Simulation summary

the reaction CHNHCHC* → CCHNHC* + H* on Ni(111) | harmonic transition-state theory on rev-vdW-DF2 (remark: this method missed its lab check on barriers) | log10 of the forward rate constant in s⁻¹ (200 °C): 10.0 | log10 of the forward rate constant in s⁻¹ (300 °C): 10.6 | log10 of the forward rate constant in s⁻¹ (400 °C): 11.0 | log10 of the backward rate constant in s⁻¹ (300 °C, per site at unit coverages): 7.0
an isolated pair of neutral Mg and In atoms, lowest electronic state found, head-on collision, by centre-of-mass energy | scalar-relativistic Hartree-Fock (remark: not checked against measurements) | distance of closest approach (at 1 eV): 2.396 Å | distance of closest approach (at 3 eV): 2.046 Å | distance of closest approach (at 10 eV): 1.635 Å | distance of closest approach (at 30 eV): 1.304 Å | distance of closest approach (at 100 eV): 1.012 Å | distance of closest approach (at 300 eV): 0.767 Å
dimerized Si(100)-(2×1) surface saturated with one Cl atom per dimer atom, reaction Mo(CO)6 → Mo(CO)5* + CO, surface cell area 1.18 nm² | rev-vdW-DF2//r2SCAN+rVV10 (remark: not checked against measurements) | reaction energy (from the separated reactants to the adsorbed products): 0.91 eV | reaction energy (from the separated reactants to the separated products): 1.03 eV | desorption energy of the gaseous product: 0.13 eV
bare Mo(110), reaction [C4H9O3P]H* + MoO2Cl2 → [C4H9O3P]MoOCl2(OH)* at a full inhibitor layer of butylphosphonic acid (bound by BuPO3H2 → PC4H10O3* + ½ H2; 5.9 per nm²), 1.54 nm² cell, gas at 10 Pa | transition-state theory on r2SCAN+rVV10 (remark: not checked against measurements; a higher saddle may lie on the way; with estimated vibrations) | log10 of the reverse rate constant in s⁻¹ (400 °C): -4.8 | log10 of the reaction probability per collision (400 °C): -19.7
V_O in a-In$_{2}$O$_{3}$, 180-atom model no. 1, E$_{F}$ = E$_{CBM}$, chemical potential from ½O$_{2}$ | DFT-HSE06 (remark: a learned potential made the glass; not checked against measurements) | formation energy at the most stable site (charge +2): 0.99 eV | formation energy at the most stable site (charge 0): 2.34 eV
uncharged aqueous species [Hg(C$_{3}$H$_{3}$O$_{4}$)(OH)(H$_{2}$O)$_{2}$], seesaw, singlet, ligand bound by 1 carboxyl O, protonated at carboxyl O; ligand, in any protonation state: malonate | ωB97M-V/SMD//B3LYP-D4 with 12 explicit outer waters | total intrinsic atomic orbital charge on the outer waters: 0.05 e
monoclinic Ga$_{2}$O$_{3}$, $\mathrm{O_{i}}$-$\mathrm{H_{i}}$ associate, charge +1, at a 3-fold site of O, C1 symmetry, local vibrational mode: the highest of 4, mainly a stretch of O-H | RPBE at r2SCAN's lattice (remark: rough, as the stretch pulls hard on its neighbours) | harmonic wavenumber (80-site cell, one k-point): 2630 cm-1
Ir(111) surface carrying 23.6 adsorbed hydrogen atoms per nm², with no termination before adsorption, removal of one surface atom as IrH(g), 0.76 nm² supercell | RPBE//r2SCAN+rVV10 (remark: not checked against measurements; an upper bound) | removal energy (at the easiest site found, with any ligands taken from the surface): 5.13 eV
a-SiO$_{2}$ with a surface OH coverage of 4.1 per nm², reaction O-H* + Mo(C6H6)2 → O-Mo(C6H6)(C6H6·H)*, surface cell area 1.45 nm² | HSE06-D3(BJ)//r2SCAN+rVV10 (remark: not checked against measurements; a structure isn't fully relaxed; one patch of a glass that a learned potential made; the slab has a lower form) | reaction energy (from the separated reactants to the adsorbed products, with the surface annealed): -0.91 eV
a-HfO$_{2}$ with a surface OH coverage of 6.7 per nm², tetrakis(dimethylamido)hafnium adsorbed on a full inhibitor layer of methanethiol (bound by MeSH + OH* → CH3S* + H2O; 3.3 per nm²), surface cell area 1.19 nm² | ωB97M-V//r2SCAN+rVV10 (remark: not checked against measurements; one patch of a glass that a learned potential made) | molecular adsorption energy (negative if bound): -1.31 eV
Ir1 Sn1 Zr1 [#189], after r2SCAN structural relaxation | LAK + Boltzmann transport with a constant mean free path (remark: the same calculation in r2SCAN missed its lab check; so anisotropic that a polycrystal's value can lie far from the mean; numerically unsure, as it hardly conducts in one direction) | ordinary weak-field Hall coefficient at 295 K (negative if electron-like) (field along a): 16.2 ×10⁻¹⁰ m³/C | ordinary weak-field Hall coefficient at 295 K (negative if electron-like) (field along c): 159 ×10⁻¹⁰ m³/C | ordinary weak-field Hall coefficient at 295 K (negative if electron-like) (averaged over directions): 64.0 ×10⁻¹⁰ m³/C
reaction 3 MoH2Cp2(g) + 1/3 Si3H8(g) → Mo3Si(s) + 6 CpH(g) + 4/3 H2(g) | RPBE//rev-vdW-DF2 (remark: this method missed its lab check, putting depositions too far uphill) | electronic reaction energy: -1.67 eV | reaction free energy with each gas at 1 bar (200 °C): -4.53 eV | reaction free energy with each gas at 1 bar (300 °C): -5.15 eV | reaction free energy with each gas at 1 bar (400 °C): -5.76 eV